Co₃Ni₄(101) slab (space group I4/mmm), Ni termination above Co, Ni, Co, Ni and Co by r2SCAN => outward relaxation of surface Ni atoms relative to the slab center -0.10 Å
Ba₂Bi₂O₅(10-1) slab (space group P2₁/c), BaO termination above Bi by r2SCAN => outward relaxation of surface Ba atoms relative to the slab center -0.17 Å, outward relaxation of surface O atoms relative to the slab center -0.30 Å
Sr₂Ru₃O₈(100) slab (space group C2/m), Sr termination above 4 O by r2SCAN (remark: The ionisation energy lies outside the usual range, so it may be wrong) => outward relaxation of surface Sr atoms relative to the slab center -0.41 Å
tetragonal YOF(101) slab, OF termination above Y by r2SCAN => outward relaxation of surface O atoms relative to the slab center 0.00 Å, outward relaxation of surface F atoms relative to the slab center -0.06 Å
CaMn(CO3)2 (space group R-3), (0001) surface, ending in half a plane of Ca over CO3 by r²SCAN+U => outward relaxation of surface Ca atoms relative to the slab center -0.33 Å
U2Pt2In (space group P4/mbm), (201) surface, ending in Pt over U by r2SCAN => outward relaxation of surface Pt atoms relative to the slab center -0.31 Å
Y4N2Te3 (space group P21/c), (100) surface, ending in Te over Te and Y by r²SCAN+rVV10 => outward relaxation of surface Te atoms relative to the slab center -0.11 Å
calcite-type FeBO₃(10-11) slab, a half-occupied layer of Fe termination above O by r²SCAN+U => outward relaxation of surface Fe atoms relative to the slab center -0.29 Å
Y₂Co(SO₄)₂(TeO₃)₂(010) slab (space group P-1), O termination above O and OTe by r²SCAN+U => outward relaxation of surface O atoms relative to the slab center -0.14 Å
Mg4P6N12Se (space group I-43m), (100) surface, ending in half a plane of P over 2 Mg by r2SCAN => outward relaxation of surface P atoms relative to the slab center 0.13 Å
Ba2Ir2Ga2B (space group C2/m), (001) surface, ending in Ba over Ga by r2SCAN => outward relaxation of surface Ba atoms relative to the slab center -0.08 Å
CrN₂(10-12) slab (space group P6₃/mmc), CrN₂ termination above CrN₂ by r2SCAN => outward relaxation of surface Cr atoms relative to the slab center -0.16 Å, outward relaxation of surface N atoms relative to the slab center -0.06 Å